Task: estimate the r2SCAN result for interstitial B at the Σ11 (113)[1-10] symmetric tilt grain boundary in fluorite CoSi2 (1.07 solute atoms/nm²) (remark: not checked against measurements; the solute's site lies off the boundary plane).
Answer: segregation energy at the most favourable site relative to the corresponding bulk CoSi2 site, negative if bound -0.01 eV